Q: What does r²SCAN+rVV10 give for monoclinic HgCd2Te3 in Cc?
A: The formation energy E_f of the most favorable swap defect between two different elements is -0.01 eV.